formula & space group & system & method & remark & mean Fermi velocity ⟨v$_{F}$⟩ [10⁵ m/s] \\
\hline
Ru-Ir compound RuIr & No. 164 & - & WC & - & 5.151 \\
B2 MnPd & - & (111) plane strained biaxially by -3% & PBEsol & not the ground state; doubtful & 4.764 \\